DFT results

Crystal  Symmetry  Theory  Mean width of the phonons, as a share of their frequency, at 300 K by the Boltzmann equation in r2SCAN [%]
orthorhombic As3 Rb2  Fmmm  Boltzmann equation in r2SCAN+rVV10  18.36